Calculated properties

According to r²SCAN+SOC, a neutral Pd-on-Au antisite in Pd5Au2Cu in I4/mmm (32-atom cell) has a density of states within about 0.4 eV of the Fermi level of 1.047 states/eV per atom.
According to r²SCAN+rVV10, intermetallic Ti3NiAg2Al15 in Cm, no. 8 has a density of states within about 0.4 eV of the Fermi level of 0.451 states/eV per atom and an energy of mixing from TiNiAl5 and TiAgAl5 in the R3m structure of 12.74 meV/atom.
At the PBEsol level, vanadium replacing Nb in Li2NbO3 (lithium niobium oxide) in C2/m, no. 12 (site fraction 1/6) shows a net spin moment of the cell of 2 μB.
At the HSE06 level, Cu2TeS in P21, no. 4 shows a calculated band gap of 0.0 eV.